Computed values

With harmonic transition-state theory on optB88-vdW//rev-vdW-DF2, we obtain for the reaction Ru(PhEt)(chd)* → Ru(cyclo[CH2CHCHCHCHCH])(PhEt)* + H* on Ru(10-15) precovered with 5.9 CO per nm² (1.69 nm² cell, PhEt: ethylbenzene, chd: 1,3-cyclohexadiene) (remark: the same calculation in rev-vdW-DF2 missed its lab check on clean surfaces' barriers; may be too fast, as any rise to the separated fragments isn't counted) a log10 of the reactive sticking coefficient at 300 °C, neglecting site blocking by the layer of 0.0.

Calculations on the dissociation of adsorbed CH<sub>3</sub>OH into adsorbed CH<sub>2</sub>OH and H on CO-precovered Mo(110) (7.1 CO per nm²) (cell cross-section 1.12 nm^2) with harmonic transition-state theory on RPBE//rev-vdW-DF2 (remark: any barrier to entering the layer is left out) yield a log10 of the reactive sticking coefficient at 300 °C, neglecting site blocking by the layer of -10.1.

With harmonic transition-state theory on optB88-vdW//rev-vdW-DF2, we obtain for the dissociation of adsorbed HCOOH into adsorbed COOH and H on PF<sub>3</sub>-precovered Ir(111) (2.9 PF<sub>3</sub> per nm²) (cell cross-section 1.03 nm^2) (remark: the same calculation in rev-vdW-DF2 missed its lab check on clean surfaces' barriers; any barrier to entering the layer is left out) a log10 of the reactive sticking coefficient at 300 °C, neglecting site blocking by the layer of -2.7.

With harmonic transition-state theory on rev-vdW-DF2, we obtain for the reaction HCOOH* → HCO* + OH* on Rh(211) precovered with 1.7 hfac per nm² (1.78 nm² cell, hfac: hexafluoroacetylacetonate) (remark: this method missed its lab check on clean surfaces' barriers; the layer has a lower arrangement that the search missed; the search may have missed a lower arrangement of the layer; any barrier to entering the layer is left out) a log10 of the reactive sticking coefficient at 300 °C, neglecting site blocking by the layer of -1.2.